Within PBEsol + Landauer transport, Ti substituting for Si at the asymmetric 82° grain boundary (-1 3 -2)/(-1 0 1) in C54 TiSi2 (lowest arrangement found, 4.97 antisite atoms per nm², with a the shortest axis and c the longest) (remark: the same calculation in r2SCAN missed its lab check on pure metals' clean boundaries; includes any change in the boundary's own structure; a lower structure may exist; without spin, though a magnetic state lies lower) is found to have an increase in resistance-area product over the clean boundary of 0.26 fΩ m². the Sn-doped Σ9 (114)[1-10] symmetric tilt grain boundary in bcc Mo (substituted for Mo, areal solute concentration 1.19 atoms/nm²) was studied in r2SCAN + Landauer transport (remark: this method missed its lab check on pure metals' clean boundaries; may not be converged), where its increase in resistance-area product over the clean boundary equals 0.011 fΩ m², its resistance-area product equals 0.902 fΩ m², its average probability of electron reflection equals 52.6 % and its Landauer–Büttiker conductance per unit area equals 0.5830 ×10¹⁵ S/m². Within LAK + Landauer transport, S at the asymmetric 61.9° grain boundary (1 -5 5)/(-7 -1 1) (Σ17) in fluorite CoSi2 (most stable arrangement found, 3.96 solute atoms per nm²) (remark: the same calculation in r2SCAN missed its lab check on pure metals' clean boundaries; the solute changed the boundary's structure; may not be converged) is found to have an increase in resistance-area product over the clean boundary of -0.11 fΩ m², a resistance-area product of 2.98 fΩ m², a mean probability of electron backscattering into the (1 -5 5) grain for incidence from that grain of 70.4 %, a mean probability of electron backscattering into the (-7 -1 1) grain for incidence from that grain of 70.0 % and a Landauer–Büttiker conductance per unit area of 0.2355 ×10¹⁵ S/m². Within LAK + Landauer transport, RuAl (CsCl structure) Σ3 (111)[1-10] STGB containing interstitial B (GB solute coverage = 1.62 atoms nm⁻²) (remark: the same calculation in r2SCAN missed its lab check on pure metals' clean boundaries; the solute changed the boundary's structure; may not be converged) is found to have an increase in resistance-area product over the clean boundary of 0.3 fΩ m², a resistance-area product of 1.83 fΩ m², an average probability of electron reflection of 71.7 % and a Landauer–Büttiker conductance per unit area of 0.3914 ×10¹⁵ S/m². Within LAK + Landauer transport, interstitial C at the Σ7 (321)[-111] symmetric tilt grain boundary in CsCl-type NiAl (GB solute coverage = 1.09 atoms nm⁻²) (remark: the same calculation in r2SCAN missed its lab check on pure metals' clean boundaries; may not be converged) is found to have an increase in resistance-area product over the clean boundary of 0.151 fΩ m², a resistance-area product of 0.942 fΩ m², an average probability of electron reflection of 49.5 % and a Landauer–Büttiker conductance per unit area of 0.5262 ×10¹⁵ S/m². the F atom occupying a grain-boundary interstice in hcp Ru, asymmetric 70° boundary, (10 -6 -4 1)/(8 -6 -2 -9) (site ranked 72 of 79 by stability with a machine-learned interatomic potential (1 = most stable), 0.99 solute atoms/nm²) was studied in LAK + Landauer transport (remark: the same calculation in r2SCAN missed its lab check on pure metals' clean boundaries; it moved off that site as it relaxed), where its increase in resistance-area product over the clean boundary equals 0.132 fΩ m², its resistance-area product equals 0.897 fΩ m², its mean probability of electron backscattering into the (10 -6 -4 1) grain for incidence from that grain equals 56.0 %, its mean probability of electron backscattering into the (8 -6 -2 -9) grain for incidence from that grain equals 61.3 % and its Landauer–Büttiker conductance per unit area equals 0.6536 ×10¹⁵ S/m². the H-doped Σ3 (112)[1-10] symmetric tilt grain boundary of fcc Rh (interstitial dopant, areal concentration 2.83×10¹⁸ m⁻²) was studied in PBEsol + Landauer transport (remark: the same calculation in r2SCAN missed its lab check on pure metals' clean boundaries; may not be converged), where its increase in resistance-area product over the clean boundary equals -0.010 fΩ m², its resistance-area product equals 0.375 fΩ m², its average probability of electron reflection equals 46.3 % and its Landauer–Büttiker conductance per unit area equals 1.234 ×10¹⁵ S/m². Within LAK + Landauer transport, C at the asymmetric 31° grain boundary (-5 -3 4)/(-3 2 1) in θ-CuAl2 (most stable arrangement found, 5.44 solute atoms per nm²) (remark: the same calculation in r2SCAN missed its lab check on pure metals' clean boundaries; the solute changed the boundary's structure; a lower structure may exist) is found to have an increase in resistance-area product over the clean boundary of 0.376 fΩ m², a resistance-area product of 1.41 fΩ m², a mean probability of electron backscattering into the (-5 -3 4) grain for incidence from that grain of 57.4 %, a mean probability of electron backscattering into the (-3 2 1) grain for incidence from that grain of 56.0 % and a Landauer–Büttiker conductance per unit area of 0.4022 ×10¹⁵ S/m². W-decorated Σ5 (210)[001] symmetric tilt GB in face-centred cubic Ir (substituted for Ir, areal solute concentration 6.05 atoms/nm²) was studied in r2SCAN + Landauer transport (remark: this method missed its lab check on pure metals' clean boundaries; may not be converged), where its increase in resistance-area product over the clean boundary equals 0.585 fΩ m², its resistance-area product equals 1.04 fΩ m², its average probability of electron reflection equals 68.1 % and its Landauer–Büttiker conductance per unit area equals 0.6547 ×10¹⁵ S/m². Within PBEsol + Landauer transport, Si substituting for Sc at the Σ5 (210)[001] symmetric tilt grain boundary in L12 Al3Sc (GB solute coverage = 0.89 atoms nm⁻²) (remark: the same calculation in r2SCAN missed its lab check on pure metals' clean boundaries; may not be converged) is found to have an increase in resistance-area product over the clean boundary of 0.31 fΩ m², a resistance-area product of 1.78 fΩ m², an average probability of electron reflection of 50.8 % and a Landauer–Büttiker conductance per unit area of 0.2847 ×10¹⁵ S/m². Co substituting for Mo at the (112)[1-10] symmetric tilt grain boundary in C11b MoSi2 (1.22 solute atoms per nm²) was studied in LAK + Landauer transport (remark: the same calculation in r2SCAN missed its lab check on pure metals' clean boundaries; may not be converged; sensitive to the cell, as the crystal has few channels), where its increase in resistance-area product over the clean boundary equals 2 fΩ m², its resistance-area product equals 18.4 fΩ m², its average probability of electron reflection equals 68.1 % and its Landauer–Büttiker conductance per unit area equals 0.03704 ×10¹⁵ S/m². C at the grain boundary of a Σ7 (321)[-111] symmetric tilt bicrystal of bcc W (interstitial dopant, areal concentration 2.66×10¹⁸ m⁻²) was studied in r2SCAN + Landauer transport (remark: this method missed its lab check on pure metals' clean boundaries; may not be converged), where its increase in resistance-area product over the clean boundary equals 0.23 fΩ m², its resistance-area product equals 1.40 fΩ m², its average probability of electron reflection equals 53.7 % and its Landauer–Büttiker conductance per unit area equals 0.3836 ×10¹⁵ S/m². carbon occupying interstitial sites at the (111) twin boundary of MnP-structured NiSi (GB solute coverage = 2.63 atoms nm⁻²) was studied in r2SCAN + Landauer transport (remark: this method missed its lab check on pure metals' clean boundaries; the functionals differ widely on the added resistance; may not be converged), where its increase in resistance-area product over the clean boundary equals -0.12 fΩ m², its resistance-area product equals 1.43 fΩ m², its average probability of electron reflection equals 46.8 % and its Landauer–Büttiker conductance per unit area equals 0.3258 ×10¹⁵ S/m². Within r2SCAN + Landauer transport, fcc Cu bicrystal with an asymmetric 52.2° Σ75 boundary (3 -4 0)∥(2 -11 10) and interstitial F at the boundary (site ranked 3 of 62 by stability with a machine-learned interatomic potential (1 = most stable), 1.04 solute atoms/nm²) (remark: this method missed its lab check on pure metals' clean boundaries; may depend on the cell's size) is found to have an increase in resistance-area product over the clean boundary of 0.077 fΩ m², a resistance-area product of 0.272 fΩ m², an average probability of electron reflection of 24.1 % and a Landauer–Büttiker conductance per unit area of 0.8861 ×10¹⁵ S/m².